the reactant complex of the gas-phase protolysis WH2Cp2 + CH3C(O)OH → WH2(CH3C(O)O)Cp + CpH (S = 0) was studied in r2SCAN-D4//ωB97X-D3(BJ) (remark: not checked against measurements), where its H$_{rel}$ (298 K, separated reactants as zero) equals -38.4 kJ mol⁻¹.

the reactant complex of the gas-phase abstraction Pt(CH3)2(cod) + NH2 → Pt(cyclo[CH2CH2CHCHCH2CHCHCH])(CH3)2 + NH3 (doublet; cod: 1,5-cyclooctadiene) was studied in PW6B95-D3(BJ)//ωB97X-D3(BJ) (remark: not checked against measurements), where its H$_{rel}$ (298 K, separated reactants as zero) equals -33.7 kJ mol⁻¹.

the product complex (PC) for the ligand exchange WH$_2$Br$_3$(g) + AlH$_3$(g) → WH$_3$Br$_2$(g) + AlH$_2$Br(g) (spin-1/2 state) was studied in ωB97M-V//ωB97X-D3(BJ) (remark: not checked against measurements; strong spin-orbit coupling is left out), where its H$_{rel}$ (298 K, separated reactants as zero) equals -190.9 kJ mol⁻¹.

the reactant complex of the gas-phase reaction MoH2Cp2 + SiF(OH)(OSiH3)2 → MoH(OSiF(OSiH3)2)Cp2 + H2 (singlet; second reactant: a molecular model of a silanol beside a fluoride; surface modeled: silica) was studied in r2SCAN-D4//ωB97X-D3(BJ) (remark: not checked against measurements), where its H$_{rel}$ (298 K, separated reactants as zero) equals -47.6 kJ mol⁻¹.

the gas-phase MoOCl$_3$ + SiCl$_3$ abstraction product complex before separation into MoOCl$_2$ and SiCl$_4$ (in the S = 1 spin state) was studied in PW6B95-D3(BJ)//ωB97X-D3(BJ) (remark: not checked against measurements), where its H$_{rel}$ (298 K, separated reactants as zero) equals -138.7 kJ mol⁻¹.

Within PW6B95-D3(BJ)//ωB97X-D3(BJ), the reactant complex of the gas-phase oxygen transfer Rh(EtCp) + N2O → RhO(EtCp) + N2 (triplet) (remark: not checked against measurements) is found to have a H$_{rel}$ (298 K, separated reactants as zero) of -73.9 kJ mol⁻¹.

Within PBE0-D3(BJ)//ωB97X-D3(BJ), the reactant complex of the gas-phase abstraction Pt(MeCp)(CH3)3 + Br → Pt(cyclo[C(CH2)CHCHCHCH])(CH3)3 + HBr (spin-1/2 state) (remark: not checked against measurements) is found to have a H$_{rel}$ (298 K, separated reactants as zero) of -80.7 kJ mol⁻¹.

Within PW6B95-D3(BJ)//ωB97X-D3(BJ), the gas-phase adduct of RhCl₃ with H₂O₂ preceding protonolysis to Rh(OOH)Cl₂ and HCl (singlet) (remark: not checked against measurements; a ground state's spin is unsure) is found to have a H$_{rel}$ (298 K, separated reactants as zero) of -91.5 kJ mol⁻¹.

the reactant complex of the gas-phase oxidative addition Rh(Me-amd)(CO)2 + SiH2Cl2 → Rh(Me-amd)(SiH2Cl)Cl(CO)2 (singlet; Me-amd: N,N'-dimethylacetamidinate) was studied in PW6B95-D3(BJ)//ωB97X-D3(BJ) (remark: not checked against measurements), where its H$_{rel}$ (298 K, separated reactants as zero) equals -28.1 kJ mol⁻¹.

Within r2SCAN-D4//ωB97X-D3(BJ), the reactant complex of the gas-phase insertion WH2Cp2 + GeH2 → WH(GeH3)Cp2 (singlet) (remark: not checked against measurements) is found to have a H$_{rel}$ (298 K, separated reactants as zero) of -102.3 kJ mol⁻¹.

the product complex of the gas-phase protolysis Rh(C2H4)2(acac) + HI → Rh(C2H4)2I + Hacac (singlet; Hacac: acetylacetone (enol), acac: acetylacetonate) was studied in PBE0-D3(BJ)//ωB97X-D3(BJ) (remark: not checked against measurements), where its H$_{rel}$ (298 K, separated reactants as zero) equals -71.6 kJ mol⁻¹.

the prereaction complex for the ligand exchange WH$_2$(O)F$_2$(g) + SiH$_4$(g) → WH$_3$(O)F(g) + SiH$_3$F(g) (S = 0) was studied in PW6B95-D3(BJ)//ωB97X-D3(BJ) (remark: not checked against measurements), where its H$_{rel}$ (298 K, separated reactants as zero) equals -9.3 kJ mol⁻¹.

the product complex of the gas-phase ligand exchange Hf(N(CH3)2)4 + SiH(CH3)3 → HfH(N(CH3)2)3 + Si(CH3)3(N(CH3)2) (S = 0) was studied in r2SCAN-D4//ωB97X-D3(BJ) (remark: not checked against measurements), where its H$_{rel}$ (298 K, separated reactants as zero) equals 5.5 kJ mol⁻¹.

the prereaction complex for the ligand exchange Ga(C$_2$H$_5$)$_2$(CH$_3$)(g) + Al(CH$_3$)$_3$(g) → Ga(C$_2$H$_5$)(CH$_3$)$_2$(g) + Al(C$_2$H$_5$)(CH$_3$)$_2$(g) (S = 0) was studied in PBE0-D3(BJ)//ωB97X-D3(BJ) (remark: not checked against measurements), where its H$_{rel}$ (298 K, separated reactants as zero) equals -69.3 kJ mol⁻¹.

Within r2SCAN-D4//ωB97X-D3(BJ), the prereaction complex for the ligand exchange HfI$_4$(g) + SiH(CH$_3$)$_3$(g) → HfHI$_3$(g) + SiI(CH$_3$)$_3$(g) (S = 0) (remark: not checked against measurements) is found to have a H$_{rel}$ (298 K, separated reactants as zero) of -28.2 kJ mol⁻¹.

a reaction intermediate along the gas-phase insertion pathway from Al(CH$_3$)$_3$ and SiHCl to Al(SiHClCH$_3$)(CH$_3$)$_2$ (singlet state, off-pathway, with both old and new bonds present) was studied in ωB97M-V//ωB97X-D3(BJ) (remark: not checked against measurements), where its H$_{rel}$ (298 K, separated reactants as zero) equals -107.1 kJ mol⁻¹.

Within ωB97M-V//ωB97X-D3(BJ), the exit-channel complex of the gas-phase ZrF$_4$ + Si$_2$Cl$_6$ → Zr(SiCl$_3$)F$_3$ + SiCl$_3$F silylation (S = 0) (remark: not checked against measurements) is found to have a H$_{rel}$ (298 K, separated reactants as zero) of 29.6 kJ mol⁻¹.

the reactant complex of the gas-phase abstraction Al(CH3CH(CH3)O)(CH3)2 + NH2 → Al(CH3CH(CH3)O)(CH2)(CH3) + NH3 (spin-1/2 state) was studied in r2SCAN-D4//ωB97X-D3(BJ) (remark: not checked against measurements), where its H$_{rel}$ (298 K, separated reactants as zero) equals -132.2 kJ mol⁻¹.

an oxidative-addition intermediate for W(CO)$_5$(g) + PH$_3$(g) → WH(PH$_2$)(CO)$_5$(g) (on the singlet surface, new bonds made with the old ones still present) was studied in ωB97M-V//ωB97X-D3(BJ) (remark: not checked against measurements), where its H$_{rel}$ (298 K, separated reactants as zero) equals -74.3 kJ mol⁻¹.

Within PBE0-D3(BJ)//ωB97X-D3(BJ) (ωB97X-V for some structures), the reactant complex of the gas-phase oxidative addition Ru(C6H6) + PH3 → RuH(C6H6)(PH2) (triplet) (remark: not checked against measurements) is found to have a H$_{rel}$ (298 K, separated reactants as zero) of -155.5 kJ mol⁻¹.

the reactant complex of the gas-phase abstraction Ti(CH3)Cl3 + CH3 → Ti(CH3)Cl2 + CH3Cl (doublet) was studied in r2SCAN-D4//ωB97X-D3(BJ) (remark: not checked against measurements), where its H$_{rel}$ (298 K, separated reactants as zero) equals -7.4 kJ mol⁻¹.

Within PBE0-D3(BJ)//ωB97X-D3(BJ), the prereaction complex for the ligand exchange WH(CH$_3$)$_5$(g) + AlH$_3$(g) → WH$_2$(CH$_3$)$_4$(g) + AlH$_2$(CH$_3$)(g) (S = 0) (remark: not checked against measurements) is found to have a H$_{rel}$ (298 K, separated reactants as zero) of -136.5 kJ mol⁻¹.

the reactant complex of the gas-phase ligand exchange Nb(N(CH3)2)5 + AlH(CH3)2 → NbH(N(CH3)2)4 + Al(N(CH3)2)(CH3)2 (S = 0) was studied in ωB97M-V//ωB97X-D3(BJ) (remark: not checked against measurements), where its H$_{rel}$ (298 K, separated reactants as zero) equals -87.9 kJ mol⁻¹.

Within ωB97M-V//ωB97X-D3(BJ), an intermediate complex in the ligand exchange MoBr$_4$ + BCl$_3$ → MoBr$_3$Cl + BBrCl$_2$ in the gas phase (2S + 1 = 3, old and new bonds coexisting) (remark: not checked against measurements) is found to have a H$_{rel}$ (298 K, separated reactants as zero) of 12.1 kJ mol⁻¹.

Within ωB97M-V//ωB97X-D3(BJ), the product complex of the gas-phase protolysis Ni(EtCp)2 + HI → Ni(EtCp)I + EtCpH (triplet; EtCpH: 1-ethylcyclopentadiene) (remark: not checked against measurements) is found to have a H$_{rel}$ (298 K, separated reactants as zero) of -56.5 kJ mol⁻¹.

Within PW6B95-D3(BJ)//ωB97X-D3(BJ), the post-reactive complex in the gas-phase abstraction reaction of O atoms with RhH(PF$_3$)$_4$ to give Rh(PF$_3$)$_4$ and OH (in the S = 1 spin state) (remark: not checked against measurements) is found to have a H$_{rel}$ (298 K, separated reactants as zero) of -130.6 kJ mol⁻¹.

Within PW6B95-D3(BJ)//ωB97X-D3(BJ), the product complex (PC) for the ligand exchange HfF$_4$(g) + In(CH$_3$)$_3$(g) → Hf(CH$_3$)F$_3$(g) + In(CH$_3$)$_2$F(g) (S = 0) (remark: not checked against measurements) is found to have a H$_{rel}$ (298 K, separated reactants as zero) of -73.3 kJ mol⁻¹.

Within PW6B95-D3(BJ)//ωB97X-D3(BJ), the reactant complex of the gas-phase protolysis Ir(acac)(cod) + CH3CH(CH3)OH → Ir(CH3CH(CH3)O)(cod) + Hacac (singlet; Hacac: acetylacetone (enol), acac: acetylacetonate, cod: 1,5-cyclooctadiene) (remark: not checked against measurements) is found to have a H$_{rel}$ (298 K, separated reactants as zero) of -32.0 kJ mol⁻¹.

an intermediate of the gas-phase ligand exchange Ru(C2H5)Cp(CO)2 + Al(CH3)3 → Ru(C2H5)(CH3)(CO)2 + Al(CH3)2Cp (on the singlet surface, new bonds made with the old ones still present) was studied in PW6B95-D3(BJ)//ωB97X-D3(BJ) (remark: not checked against measurements), where its H$_{rel}$ (298 K, separated reactants as zero) equals 43.2 kJ mol⁻¹.

Within r2SCAN-D4//ωB97X-D3(BJ), the product complex (PC) for the ligand exchange MoO$_2$Br$_2$(g) + GeH$_4$(g) → MoH(O)$_2$Br(g) + GeH$_3$Br(g) (S = 0) (remark: not checked against measurements) is found to have a H$_{rel}$ (298 K, separated reactants as zero) of 56.3 kJ mol⁻¹.

Within PBE0-D3(BJ)//ωB97X-D3(BJ), the product complex of the gas-phase protolysis Ni(CH2CHCH2)Cp + HBr → NiCpBr + CH3CHCH2 (S = 0) (remark: not checked against measurements) is found to have a H$_{rel}$ (298 K, separated reactants as zero) of -115.4 kJ mol⁻¹.

Within r2SCAN-D4//ωB97X-D3(BJ), the gas-phase Zr(N(CH$_3$)$_2$)4···H reactant complex of the abstraction giving Zr(CH$_3$NCH$_2$)(N(CH$_3$)$_2$)3 + H$_2$ (spin-1/2 state) (remark: not checked against measurements) is found to have a H$_{rel}$ (298 K, separated reactants as zero) of -54.5 kJ mol⁻¹.